{"formula": "Ni₂SSe", "sg": "No. 115", "xc": "WC", "DOS within ~0.4 eV of EF [states/eV per atom]": 1.040}